monoclinic hafnium oxide, Cr substitutional on Hf, in its lowest form at each charge by HSE06 (remark: not checked against measurements) → acceptor ionization energy (0/1−) 1.48 eV, ∂(ε(0/-1) − E_VBM)/∂P 12 meV/GPa, pressure coefficient of EC − ε(0/-1) -11 meV/GPa